Simulation summary

| Compound | Symmetry | Functional | Minimum pitch between two waveguides at 1310 nm [nm] |
|---|---|---|---|
| monoclinic AcAgSe2 | No. 14 | MPB, on r2SCAN with the gap of HSE06 | 1178 |
| tetragonal Cu2MgSiTe4 | No. 121 | MPB, on r2SCAN+rVV10 with the gap of HSE06 | 1025 |
| tetragonal HgBeSe2 | No. 122 | MPB, on r2SCAN with the gap of HSE06 | 1141 |
| tetragonal SrBe2N2 | No. 140 | MPB, on r2SCAN with the gap of HSE06 | 1870 |
| orthorhombic AgInTeS | No. 24 | MPB, on r2SCAN with the gap of HSE06 | 1136 |
| CuScSnS3 | Cmc21 | MPB, on r2SCAN with the gap of HSE06 | 1013 |